First-principles data

compound & space group & case & functional & work function φ [eV] \\
\hline
Ni$_{3}$B$_{4}$ & Immm, #71 & (1 5 0)-oriented surface, spin-paired calculation & DFT (PBEsol) & 5.15 \\
Zr$_{8}$C$_{2}$N & C2/m, #12 & (1 0 0)-oriented surface & r2SCAN+rVV10 & 3.59 \\
Zr$_{3}$TlP$_{2}$S$_{2}$ & R-3m, #166 & (0001)-oriented surface & r2SCAN meta-GGA & 2.52 \\
Zn$_{4}$Sb$_{2}$Te$_{3}$ & I4$_{1}$/amd, #141 & (1 0 0)-oriented surface & r2SCAN+rVV10 & 4.86 \\
LaNi$_{4}$B & P6/mmm, #191 & (11-22)-oriented surface, spin-paired calculation & r2SCAN meta-GGA & 3.51 \\
ErRh3Be2 & #74 & (130) slab & DFT (PBEsol) & 4.36 \\
NiZn$_{3}$ & P6$_{3}$/mmc, #194 & (10-10)-oriented surface, spin-paired calculation & r2SCAN meta-GGA & 4.44 \\
L12 ZrRh$_{3}$ & Pm-3m, #221 & (1 1 0)-oriented surface & r2SCAN meta-GGA & 4.19 \\
Cu5Mo4O12 & C2/m & (010) surface & r2SCAN meta-GGA & 5.51 \\
Ag3AlO4 & P-43n & (110) surface & r2SCAN meta-GGA & 6.08 \\
TmAl$_{2}$Ge$_{2}$ & P4/nmm, #129 & (1 0 1)-oriented surface & r2SCAN meta-GGA & 4.56 \\
VAl$_{14}$ & P4$_{2}$/mnm, #136 & (1 0 1)-oriented surface & r2SCAN meta-GGA & 4.10 \\
Fe$_{8}$Ga & R-3, #148 & (3-1-21)-oriented surface & r2SCAN meta-GGA & 4.00 \\
Hf$_{4}$MoGe$_{3}$ & I4/mcm, #140 & (4 1 1)-oriented surface & r2SCAN meta-GGA & 3.87 \\
TaCoSi & Pnma & (101) surface, no spin & DFT (PBEsol) & 4.27 \\
ZrAs & Cmcm, #63 & (1 1 1)-oriented surface & r2SCAN meta-GGA & 3.94 \\
Sc4Co7Ge & P-3m1 & (0001) surface & r2SCAN meta-GGA & 3.32 \\
2H-NbS$_{2}$ & P6$_{3}$/mmc, #194 & (0001)-oriented surface & r2SCAN+rVV10 & 6.28 \\
BaPd$_{2}$Bi$_{2}$ & P2$_{1}$/m, #11 & (0 1 3)-oriented surface & r2SCAN+rVV10 & 3.70 \\
HfGe & I4$_{1}$/amd, #141 & (1 1 0)-oriented surface & r2SCAN meta-GGA & 4.15 \\
Hf2CN & I41/amd & (001) surface & r2SCAN meta-GGA & 2.74 \\
CoNi$_{2}$Si$_{3}$ & Cmmm, #65 & (2 0 1)-oriented surface & r2SCAN meta-GGA & 4.76 \\
ScPd3 & P63/mmc & (20-21) surface & r2SCAN meta-GGA & 4.29 \\
ThZr$_{5}$C$_{5}$N & P2$_{1}$/m, #11 & (0 0 1)-oriented surface & r2SCAN meta-GGA & 2.25 \\
Ti$_{2}$Ta$_{2}$AlC$_{3}$ & P6$_{3}$mc, #186 & (10-10)-oriented surface & r2SCAN meta-GGA & 4.00 \\
FeCoSi$_{2}$ & P2$_{1}$, #4 & (1 0 -2)-oriented surface & r2SCAN meta-GGA & 4.63 \\
MnCo$_{3}$B$_{2}$ & Fmm2, #42 & (1 3 0)-oriented surface & r2SCAN meta-GGA & 4.73 \\
ZrIr & Pnma, #62 & (1 0 1)-oriented surface & r2SCAN meta-GGA & 3.35 \\
Sc$_{2}$Ru$_{3}$Ga & Cmmm, #65 & (1 3 1)-oriented surface & r2SCAN meta-GGA & 4.26 \\
Mn2NiAl & F-43m & (110) surface & r2SCAN meta-GGA & 4.59 \\
Hf$_{4}$TiPo$_{2}$ & I4/mmm, #139 & (0 0 1)-oriented surface & r2SCAN+D4 & 3.67 \\
AcNiC$_{2}$ & P4/nmm, #129 & (1 1 0)-oriented surface, spin-paired calculation & r2SCAN meta-GGA & 2.28 \\